{"compound": "V_Si near the SiO2/Si(111) interface", "system": "4.7 Å from interface 2 into the Si, bonded to 4 Si atoms", "method": "TASK", "remark": "one site in one model; the same calculation in HSE06 missed its lab check", "ε(0/-1) − E_VBM, Si [eV]": 0.73}
{"compound": "O vacancy near the interface of HfO2/SiO2 on Si(001)", "system": "1.8 Å from the second SiO2/HfO2 interface, numbered 3, into amorphous HfO2, 3 Hf bonded", "method": "r2SCAN meta-GGA", "remark": "one site in one model; one charge is only metastable; the glass itself may hold the carrier; the same calculation in HSE06 missed its lab check", "ε(+1/0) − E_VBM, Si [eV]": 1.00}
{"compound": "V_N + F near the Si3N4/Si(001) interface", "system": "in the amorphous Si3N4, 3.7 Å away from interface 1", "method": "TASK", "remark": "one site in one model; one charge is only metastable; the same calculation in HSE06 missed its lab check", "ε(+2/0) − E_VBM, Si [eV]": -0.02, "ε(+1/0) − E_VBM, Si [eV]": -0.89}
{"compound": "near-interface O vacancy in Al2O3/Si(001)", "system": "0.5 Å into a-Al2O3 from interface 2 (lower Si(001)/a-Al2O3 interface), site bonded to 1 Al and 1 Si", "method": "HISS", "remark": "one site in one model; one charge is only metastable; includes a wider rearrangement of the stack; not converged with the cell's size; a lower structure may be missing; the same calculation in HSE06 missed its lab check", "ε(+2/0) − E_VBM, Si [eV]": -0.05}
{"compound": "O vacancy near the interface of Hf0.5Zr0.5O2/SiO2 on Si(001)", "system": "1.1 Å into the amorphous Hf0.5Zr0.5O2 from interface 2, the first interface of SiO2 with Hf0.5Zr0.5O2, at a site bonded to 1 Hf + 2 Zr", "method": "HSE06 hybrid DFT", "remark": "one site in one model; a metastable level; this method missed its lab check", "ε(+1/0) − E_VBM, Si [eV]": 0.94, "thermodynamic transition level (+1/0), energy below the conduction band minimum of Si [eV]": 0.19, "+1/0 trap level above the valence band edge of amorphous SiO2 [eV]": 4.41, "trap depth below the conduction band of amorphous SiO2, +1/0 transition [eV]": 3.06, "+1/0 trap level above the valence band edge of amorphous Hf0.5Zr0.5O2 [eV]": 4.06, "trap depth below the conduction band of amorphous Hf0.5Zr0.5O2, +1/0 transition [eV]": 1.25}
{"compound": "interstitial H near the interface of Si2N2O on Si(001)", "system": "1.0 Å into the Si from interface 1, bonded to 1 Si at charge +1, bonded to 1 Si at charge -1", "method": "TASK", "remark": "one site in one model; one charge is only metastable; includes a wider rearrangement of the stack; the same calculation in HSE06 missed its lab check", "ε(+1/0) − E_VBM, Si [eV]": 2.78}